Calculated properties

DFT (r2SCAN) gives the Zr-Co-Au compound Zr3Co2Au3 in #189 an E_form of -0.48 eV atom⁻¹. DFT (r2SCAN) gives the Nd-Ni-Ga compound Nd3Ni6Ga2 in #229 a λ at the reflectance dip of 410 nm and a reflectivity at the dip wavelength of 48 %.